Calculated properties

Within HSE06 hybrid DFT, Na_i in WO3 [#14] (remark: a lower state may be missing; a less sure level; the host's gap is unsure; this method missed its lab check) is found to have a (+1/0) donor level above the valence band of 2.98 eV and a (+1/0) donor level below the conduction band of 0.13 eV.

the *TaF2 + *H → *TaF + *HF step over N-terminated ε-phase TaN(10-11) was studied in harmonic transition-state theory on RPBE//rev-vdW-DF2 (remark: freeing the products takes more than this barrier; only an estimate, as no saddle converged; a reactant or product has no intact minimum), where its base-10 logarithm of the per-site forward rate constant in s⁻¹ at 200 °C and unit coverages equals -13.7, its base-10 logarithm of the per-site forward rate constant in s⁻¹ at 300 °C and unit coverages equals -8.8 and its base-10 logarithm of the per-site forward rate constant in s⁻¹ at 400 °C and unit coverages equals -5.4.

the gas-phase reaction SiO → O + Si was studied in ωB97M(2)//PBE0-D3(BJ) (remark: not checked against measurements), where its ΔrH(298 K) equals 798.3 kJ mol⁻¹.

Within a collision-limit estimate on ωB97M(2)//PBE0-D3(BJ), the gas-phase reaction Ir(iPr-amd)(chd) → Ir(iPr-amd) + chd (chd: 1,3-cyclohexadiene, iPr-amd: N,N'-diisopropylacetamidinato) (remark: not checked against measurements) is found to have a log10 of an upper bound on the high-pressure rate constant in s⁻¹ at 200 °C of -28.1, a log10 of an upper bound on the high-pressure rate constant in s⁻¹ at 300 °C of -19.6 and a log10 of an upper bound on the high-pressure rate constant in s⁻¹ at 400 °C of -13.6.

Within DFT (PBEsol), Σ3 [1-10] tilt ATGB in fcc Ir with (22-1) and (001) terminating planes (remark: not checked against measurements) is found to have a W_sep (work of separation) of 4.86 J m⁻².

a single gas-phase pair of neutral H and W atoms (lowest-lying electronic state obtained) was studied in scalar-relativistic r2SCAN, where its energy of the HOMO with the atoms 0.7 Å apart equals -4.06 eV, its energy of the HOMO with the atoms 0.8 Å apart equals -4.04 eV, its energy of the HOMO with the atoms 0.9 Å apart equals -4.06 eV, its energy of the HOMO with the atoms 1 Å apart equals -4.10 eV, its energy of the HOMO with the atoms 1.1 Å apart equals -4.17 eV and its energy of the HOMO with the atoms 1.2 Å apart equals -4.25 eV.

A V_O-V_O pair in zircon-type HfSiO4 (charge -1, spin 1/2, about C1 symmetry, nucleus: O with 1 Si at 1.70 Å and 2 Hf at 2.08 to 2.22 Å, 4.08 Å from the atom with the most spin) was studied in HSE06 hybrid DFT (remark: this charge is never the stable one; the sign means little, as η is near 1), where its CQ(¹⁷O) equals -2.92 MHz and its EFG asymmetry parameter η equals 0.99.

Within r2SCAN meta-GGA, Sb on Si's site at the 90° Shockley partial in Si [#227] (Burgers vector 1/6⟨112⟩, line along ⟨110⟩, glide plane (111), core structure: glide set, with the single-period reconstruction, one defect per 15.4 Å of line) is found to have a distance between Sb and its closest neighboring atom at the core, charge +1 of 2.57 Å, a q_Löwdin(Sb) at the dislocation core, defect charge q = +1 of 0.31 e, a lowest-energy site to core center distance (q = +1) of 3.5 Å and an excess Voronoi volume of its most stable site in the clean dislocation core, for charge state +1 of 6.3 %.

Within r2SCAN-D4//ωB97X-D3(BJ), the gas-phase dissociative electron attachment e⁻ + IrCp(CO)(PH3) → Ir(CO)(PH3) + Cp⁻ (remark: not checked against measurements) is found to have a thermodynamic threshold (T = 0 K) of 2.14 eV.

A F_O-Hf_Si pair in alpha-quartz SiO2 [#154] (charge +1, atom: Hf with 6 O at 1.89 to 2.84 Å, part of the defect) was studied in PBEsol ΔSCF on r2SCAN geometries (remark: such values missed their lab check, which had only other elements; the frozen core may make Hf's shifts 10 to 20% too large), where its Hf 4f binding energy minus that of hafnium substituting for silicon in charge state 0 equals 1.52 eV.

Within r2SCAN meta-GGA, H at the Rh(111)/TiN(111) coincidence interface with Ti-terminated TiN (areal solute density 1/1.00 nm⁻², commensurate 16:13 surface cells, θ = 13.9°, ε(TiN) = -0.4%, -0.4%) (remark: not checked against measurements; an idealized interface, with no sites tried inside the TiN; the conductor would break within itself first) is found to have an interstitial-solute segregation energy to the TiN fracture surface from bulk rhodium (negative for favorable segregation) of -1.62 eV.

the gas-phase dissociative electron attachment e⁻ + BH2Me → BHMe + H⁻ was studied in B2GP-PLYP-D3(BJ)//ωB97X-D3(BJ) (remark: not checked against measurements), where its thermodynamic threshold (T = 0 K) equals 3.85 eV.